Compound & Case & Theory & Remark & Result \\
\hline
Si(100)(2×1)-H (one H atop each dimer atom) with 6.8 F per nm² substituted for H & 1.18 nm² cell & r2SCAN+rVV10 & from a provisional projection & pre-modification mean ICOHP of the Si-Si back bonds that survive, at surface Si that becomes bonded to 1 added F -5.35 eV; average back-bond ICOHP to Si after surface modification (unbroken bonds, surface Si with 1 added F) -5.50 eV \\
amorphous SiO2 with free OH (rearranged, 2.8 HF adsorbed per nm²) & 1.45 nm² cell & r2SCAN+rVV10 & a rebuilt layer, which a real surface needn't reach; from a provisional projection; one patch of a glass that a learned potential made & mean pre-modification ICOHP of the unbroken back bonds to Si for a lifted surface O atom that binds 1 added H -8.79 eV; mean ICOHP of unbroken O–Si backbonds after surface modification (lifted surface O bound to 1 added H) -8.89 eV \\
initially bare CoSi2(111), ending in a Si-Co-Si trilayer, after adsorbing 24.6 H per nm² & 1.10 nm² cell & r2SCAN+rVV10 & a rebuilt layer, which a real surface needn't reach; from a provisional projection & average Co-Si back-bond ICOHP before surface modification (bonds that stay intact, surface Co that receives 2 added H) -2.04 eV; final-state average ICOHP of the unbroken back bonds to Si of surface Co atoms having 2 added H neighbors -1.81 eV \\
β-Si3N4(0001) with 6.0 F and 6.0 NH per nm², after adsorbing 4.0 HF per nm² & 1.50 nm² cell & r2SCAN+rVV10 & a rebuilt layer, which a real surface needn't reach; from a provisional projection & average N-Si back-bond ICOHP before surface modification (bonds that stay intact, surface N that receives 1 added H) -8.19 eV; final-state average ICOHP of the unbroken back bonds to Si of surface N atoms having 1 added H neighbors -8.78 eV \\
4H-SiC(0001), with one H on each top Si atom, after adsorbing 12.2 H per nm² & 0.98 nm² cell & r2SCAN+rVV10 & a rebuilt layer, which a real surface needn't reach; from a provisional projection; on the hexagonally stacked one of this polytype's two terraces & average C-Si back-bond ICOHP before surface modification (bonds that stay intact, surface C that receives 1 added H) -7.08 eV; final-state average ICOHP of the unbroken back bonds to Si of surface C atoms having 1 added H neighbors -7.23 eV \\